Relaxed structures from a DFT study of CCHCHCHCHC adsorbed on Pt(111)

They can include metastable forms and reference structures, such as a clean host or a free molecule. Learned potentials proposed many of the starting structures, and made any amorphous part.

A slab (C6H4Pt76), relaxed in rev-vdW-DF2 with the first 38 atoms held:
86
Lattice="12.1874 0 0 -6.0937 10.5546 0 0 0 25" pbc="T T F"
Pt 0 0 6
Pt 4.811 0.555 6
Pt 9.622 1.111 6
Pt 2.245 1.667 6
Pt 7.056 2.222 6
Pt -0.321 2.777 6
Pt 4.49 3.333 6
Pt 9.301 3.889 6
Pt 1.924 4.444 6
Pt 6.735 5 6
Pt -0.641 5.555 6
Pt 4.169 6.111 6
Pt -3.207 6.666 6
Pt 1.604 7.222 6
Pt 6.414 7.777 6
Pt -0.962 8.333 6
Pt 3.849 8.888 6
Pt -3.528 9.444 6
Pt 1.283 9.999 6
Pt 3.207 0.37 8.283
Pt 8.018 0.926 8.283
Pt 0.641 1.481 8.283
Pt 5.452 2.037 8.283
Pt 10.263 2.592 8.283
Pt 2.886 3.148 8.283
Pt 7.697 3.703 8.283
Pt 0.321 4.259 8.283
Pt 5.132 4.814 8.283
Pt -2.245 5.37 8.283
Pt 2.566 5.925 8.283
Pt 7.377 6.481 8.283
Pt 0 7.036 8.283
Pt 4.811 7.592 8.283
Pt -2.566 8.147 8.283
Pt 2.245 8.703 8.283
Pt -5.132 9.258 8.283
Pt -0.321 9.814 8.283
Pt 4.49 10.369 8.283
Pt 11.213 1.294 10.533
Pt -1.282 4.062 10.525
Pt 8.344 5.197 10.532
Pt 0.977 5.718 10.532
Pt 5.781 6.302 10.533
Pt -1.593 6.858 10.535
Pt 3.21 7.393 10.531
Pt 0.641 8.517 10.534
Pt 5.452 9.075 10.53
Pt 2.872 10.184 10.536
Pt 1.616 0.188 10.569
Pt 6.386 0.744 10.599
Pt 3.853 1.847 10.59
Pt 8.625 2.404 10.555
Pt 1.299 2.931 10.564
Pt 6.089 3.513 10.568
Pt 3.548 4.598 10.563
Pt -4.148 7.995 10.56
Pt -1.913 9.657 10.599
Pt 9.614 1.12 12.834
Pt -0.336 2.791 12.833
Pt 9.319 3.904 12.825
Pt 1.92 4.461 12.84
Pt 6.774 5.069 12.82
Pt -0.631 5.543 12.824
Pt 4.17 6.136 12.831
Pt -3.186 6.673 12.828
Pt 1.615 7.211 12.83
Pt 6.403 7.795 12.831
Pt -0.925 8.29 12.829
Pt 3.847 8.886 12.827
Pt 1.314 9.961 12.833
Pt 6.029 10.553 12.82
Pt 7.134 2.254 12.939
Pt -3.561 9.388 12.943
Pt 2.172 1.706 12.956
Pt 4.487 3.424 12.957
Pt 4.836 0.539 13.053
C 3.123 0.34 14.121
C 5.522 2.123 14.121
C 2.88 0.408 15.52
C 5.532 2.371 15.521
H 6.325 3.063 15.833
H -4.107 10.406 15.832
C 3.574 1.051 16.525
C 4.716 1.893 16.526
H 3.141 0.907 17.519
H 4.982 2.262 17.52

A slab (C6H4Pt76), relaxed in rev-vdW-DF2 with the first 38 atoms held:
86
Lattice="12.1874 0 0 -6.0937 10.5546 0 0 0 25" pbc="T T F"
Pt 0 0 6
Pt 4.811 0.555 6
Pt 9.622 1.111 6
Pt 2.245 1.667 6
Pt 7.056 2.222 6
Pt -0.321 2.777 6
Pt 4.49 3.333 6
Pt 9.301 3.889 6
Pt 1.924 4.444 6
Pt 6.735 5 6
Pt -0.641 5.555 6
Pt 4.169 6.111 6
Pt -3.207 6.666 6
Pt 1.604 7.222 6
Pt 6.414 7.777 6
Pt -0.962 8.333 6
Pt 3.849 8.888 6
Pt -3.528 9.444 6
Pt 1.283 9.999 6
Pt 3.207 0.37 8.283
Pt 8.018 0.926 8.283
Pt 0.641 1.481 8.283
Pt 5.452 2.037 8.283
Pt 10.263 2.592 8.283
Pt 2.886 3.148 8.283
Pt 7.697 3.703 8.283
Pt 0.321 4.259 8.283
Pt 5.132 4.814 8.283
Pt -2.245 5.37 8.283
Pt 2.566 5.925 8.283
Pt 7.377 6.481 8.283
Pt 0 7.036 8.283
Pt 4.811 7.592 8.283
Pt -2.566 8.147 8.283
Pt 2.245 8.703 8.283
Pt -5.132 9.258 8.283
Pt -0.321 9.814 8.283
Pt 4.49 10.369 8.283
Pt 1.571 0.182 10.521
Pt 3.831 1.846 10.528
Pt 1.261 2.974 10.528
Pt 3.523 4.623 10.53
Pt -1.608 6.849 10.531
Pt -4.182 7.952 10.529
Pt -1.934 9.624 10.531
Pt 6.412 0.734 10.586
Pt 11.176 1.289 10.613
Pt 8.669 2.4 10.59
Pt 6.095 3.509 10.557
Pt -1.292 4.087 10.553
Pt 8.326 5.17 10.558
Pt 0.977 5.781 10.577
Pt 5.793 6.249 10.586
Pt 3.216 7.393 10.558
Pt 0.659 8.513 10.556
Pt 5.443 9.042 10.556
Pt 2.9 10.181 10.59
Pt 4.661 0.546 12.848
Pt 2.183 1.655 12.827
Pt -0.297 2.803 12.839
Pt 4.404 3.311 12.83
Pt 1.917 4.441 12.838
Pt -0.602 5.59 12.843
Pt 4.195 6.035 12.843
Pt -3.188 6.716 12.824
Pt -1.017 8.331 12.82
Pt -3.572 9.44 12.834
Pt -6.077 10.536 12.844
Pt 6.918 2.133 12.852
Pt 9.397 3.979 12.885
Pt 6.451 7.745 12.862
Pt 3.964 8.812 12.882
Pt 1.136 10.06 12.852
Pt 9.633 1.111 13.034
Pt 6.707 5.03 13.038
Pt 1.599 7.171 13.039
C 7.796 3.685 14
C 2.336 8.735 13.996
C 7.657 2.526 14.835
C 1.939 9.829 14.835
C 9.079 0.328 15.041
C 8.916 1.738 15.041
H 9.741 2.311 15.479
H 3.921 10.513 15.476
H 6.852 2.449 15.577
H 1.139 9.717 15.577

A slab (C6H4Pt76), relaxed in rev-vdW-DF2 with the first 38 atoms held:
86
Lattice="12.1874 0 0 -6.0937 10.5546 0 0 0 25" pbc="T T F"
Pt 0 0 6
Pt 4.811 0.555 6
Pt 9.622 1.111 6
Pt 2.245 1.667 6
Pt 7.056 2.222 6
Pt -0.321 2.777 6
Pt 4.49 3.333 6
Pt 9.301 3.889 6
Pt 1.924 4.444 6
Pt 6.735 5 6
Pt -0.641 5.555 6
Pt 4.169 6.111 6
Pt -3.207 6.666 6
Pt 1.604 7.222 6
Pt 6.414 7.777 6
Pt -0.962 8.333 6
Pt 3.849 8.888 6
Pt -3.528 9.444 6
Pt 1.283 9.999 6
Pt 3.207 0.37 8.283
Pt 8.018 0.926 8.283
Pt 0.641 1.481 8.283
Pt 5.452 2.037 8.283
Pt 10.263 2.592 8.283
Pt 2.886 3.148 8.283
Pt 7.697 3.703 8.283
Pt 0.321 4.259 8.283
Pt 5.132 4.814 8.283
Pt -2.245 5.37 8.283
Pt 2.566 5.925 8.283
Pt 7.377 6.481 8.283
Pt 0 7.036 8.283
Pt 4.811 7.592 8.283
Pt -2.566 8.147 8.283
Pt 2.245 8.703 8.283
Pt -5.132 9.258 8.283
Pt -0.321 9.814 8.283
Pt 4.49 10.369 8.283
Pt 1.583 0.181 10.531
Pt 3.857 1.838 10.534
Pt 1.278 2.965 10.527
Pt -1.274 4.086 10.534
Pt 3.541 4.616 10.53
Pt 8.342 5.181 10.531
Pt 5.777 6.282 10.531
Pt -1.593 6.864 10.539
Pt -4.179 7.963 10.531
Pt -1.919 9.627 10.535
Pt 6.439 0.716 10.597
Pt 11.196 1.294 10.564
Pt 8.661 2.395 10.569
Pt 6.116 3.483 10.56
Pt 0.983 5.771 10.556
Pt 3.21 7.411 10.57
Pt 0.667 8.54 10.597
Pt 5.421 9.066 10.563
Pt 2.887 10.183 10.592
Pt 0.019 -0.001 12.839
Pt 4.764 0.555 12.832
Pt 2.241 1.671 12.822
Pt -0.295 2.792 12.829
Pt 4.491 3.323 12.837
Pt 9.334 3.961 12.821
Pt 1.941 4.429 12.819
Pt 6.757 5.014 12.838
Pt -0.624 5.569 12.831
Pt 4.215 6.051 12.825
Pt -3.209 6.681 12.826
Pt 6.432 7.771 12.834
Pt -1 8.336 12.83
Pt -3.538 9.448 12.823
Pt 7.028 2.293 12.942
Pt 1.599 7.149 12.943
Pt 9.699 1.171 12.955
Pt 3.932 8.857 12.957
Pt 1.261 10.004 13.055
C 8.046 1.033 14.12
C 2.287 8.615 14.121
C 8.224 1.21 15.52
C 2.497 8.484 15.522
H 8.198 2.262 15.83
H 2.701 7.453 15.836
C 8.425 0.287 16.526
C 2.489 9.431 16.526
H 8.514 0.734 17.519
H 2.674 9.017 17.521

A slab (C6H4Pt76), relaxed in rev-vdW-DF2 with the first 38 atoms held:
86
Lattice="12.1874 0 0 -6.0937 10.5546 0 0 0 25" pbc="T T F"
Pt 0 0 6
Pt 4.811 0.555 6
Pt 9.622 1.111 6
Pt 2.245 1.667 6
Pt 7.056 2.222 6
Pt -0.321 2.777 6
Pt 4.49 3.333 6
Pt 9.301 3.889 6
Pt 1.924 4.444 6
Pt 6.735 5 6
Pt -0.641 5.555 6
Pt 4.169 6.111 6
Pt -3.207 6.666 6
Pt 1.604 7.222 6
Pt 6.414 7.777 6
Pt -0.962 8.333 6
Pt 3.849 8.888 6
Pt -3.528 9.444 6
Pt 1.283 9.999 6
Pt 3.207 0.37 8.283
Pt 8.018 0.926 8.283
Pt 0.641 1.481 8.283
Pt 5.452 2.037 8.283
Pt 10.263 2.592 8.283
Pt 2.886 3.148 8.283
Pt 7.697 3.703 8.283
Pt 0.321 4.259 8.283
Pt 5.132 4.814 8.283
Pt -2.245 5.37 8.283
Pt 2.566 5.925 8.283
Pt 7.377 6.481 8.283
Pt 0 7.036 8.283
Pt 4.811 7.592 8.283
Pt -2.566 8.147 8.283
Pt 2.245 8.703 8.283
Pt -5.132 9.258 8.283
Pt -0.321 9.814 8.283
Pt 4.49 10.369 8.283
Pt 1.619 0.167 10.549
Pt 11.231 1.284 10.529
Pt 8.657 2.401 10.516
Pt 1.294 2.941 10.538
Pt -1.288 4.069 10.522
Pt 0.969 5.723 10.525
Pt -1.604 6.85 10.529
Pt 0.659 8.496 10.535
Pt 5.462 9.053 10.533
Pt 2.899 10.155 10.528
Pt 6.404 0.723 10.576
Pt 3.856 1.862 10.581
Pt 6.079 3.52 10.596
Pt 3.553 4.61 10.597
Pt 8.316 5.198 10.554
Pt 5.782 6.291 10.579
Pt 3.238 7.352 10.573
Pt -4.142 7.997 10.588
Pt -1.921 9.642 10.58
Pt 9.639 1.098 12.827
Pt 2.102 1.656 12.842
Pt 7.168 2.207 12.819
Pt -0.372 2.786 12.824
Pt 9.318 3.893 12.82
Pt 1.859 4.438 12.813
Pt -0.64 5.552 12.827
Pt -3.163 6.673 12.845
Pt 1.634 7.188 12.844
Pt 6.454 7.809 12.844
Pt -0.905 8.295 12.819
Pt 3.874 8.853 12.84
Pt 1.368 9.937 12.838
Pt 6.025 10.53 12.822
Pt 5.007 0.564 12.911
Pt 6.833 5.02 12.937
Pt 4.427 3.249 13.021
Pt 4.17 6.132 13.024
Pt -3.511 9.382 13.057
C 3.196 0.453 13.988
C 5.221 4.794 14.09
C 4.159 1.011 14.895
C 4.123 2.498 15.008
H 3.071 2.836 15.113
C 5.38 4.513 15.503
H 4.669 0.401 15.649
C 4.968 3.291 15.926
H 5.877 5.242 16.149
H 5.168 2.932 16.942

A slab (C6H4Pt76), relaxed in rev-vdW-DF2 with the first 38 atoms held:
86
Lattice="12.1874 0 0 -6.0937 10.5546 0 0 0 25" pbc="T T F"
Pt 0 0 6
Pt 4.811 0.555 6
Pt 9.622 1.111 6
Pt 2.245 1.667 6
Pt 7.056 2.222 6
Pt -0.321 2.777 6
Pt 4.49 3.333 6
Pt 9.301 3.889 6
Pt 1.924 4.444 6
Pt 6.735 5 6
Pt -0.641 5.555 6
Pt 4.169 6.111 6
Pt -3.207 6.666 6
Pt 1.604 7.222 6
Pt 6.414 7.777 6
Pt -0.962 8.333 6
Pt 3.849 8.888 6
Pt -3.528 9.444 6
Pt 1.283 9.999 6
Pt 3.207 0.37 8.283
Pt 8.018 0.926 8.283
Pt 0.641 1.481 8.283
Pt 5.452 2.037 8.283
Pt 10.263 2.592 8.283
Pt 2.886 3.148 8.283
Pt 7.697 3.703 8.283
Pt 0.321 4.259 8.283
Pt 5.132 4.814 8.283
Pt -2.245 5.37 8.283
Pt 2.566 5.925 8.283
Pt 7.377 6.481 8.283
Pt 0 7.036 8.283
Pt 4.811 7.592 8.283
Pt -2.566 8.147 8.283
Pt 2.245 8.703 8.283
Pt -5.132 9.258 8.283
Pt -0.321 9.814 8.283
Pt 4.49 10.369 8.283
Pt 1.6 0.182 10.535
Pt 3.849 1.846 10.53
Pt 1.275 2.962 10.532
Pt -1.279 4.081 10.531
Pt 3.536 4.621 10.534
Pt 8.348 5.186 10.539
Pt 5.773 6.281 10.536
Pt -4.166 7.961 10.536
Pt 5.451 9.069 10.527
Pt 6.427 0.739 10.574
Pt 11.193 1.294 10.566
Pt 8.658 2.401 10.579
Pt 6.116 3.49 10.567
Pt 0.975 5.76 10.562
Pt -1.588 6.872 10.564
Pt 3.192 7.405 10.563
Pt 0.654 8.533 10.58
Pt -1.905 9.616 10.561
Pt 2.882 10.191 10.575
Pt 0.013 0.01 12.833
Pt 4.756 0.594 12.817
Pt 2.24 1.676 12.832
Pt -0.296 2.786 12.836
Pt 4.492 3.353 12.839
Pt 9.324 3.945 12.834
Pt 1.939 4.433 12.833
Pt 6.743 5.023 12.837
Pt -0.641 5.526 12.83
Pt 4.184 6.103 12.839
Pt -3.216 6.682 12.843
Pt 6.431 7.781 12.83
Pt 3.92 8.868 12.816
Pt -3.532 9.453 12.834
Pt 9.689 1.144 12.973
Pt 7.036 2.294 12.973
Pt 1.631 7.178 12.972
Pt -1.001 8.322 12.972
Pt 1.285 9.997 12.958
C 8.025 0.94 14.119
C 0.648 8.515 14.139
C 8.06 1.023 15.535
C 0.611 8.44 15.554
H 8.46 1.973 15.911
H 0.192 7.501 15.936
C 7.675 0.111 16.5
C 1.015 9.356 16.508
H 7.837 0.485 17.515
H 0.856 8.993 17.528
